MnZnSi (space group I4/mmm) was studied in r²SCAN (remark: without LO-TO splitting), where its top optical phonon equals 448 cm-1.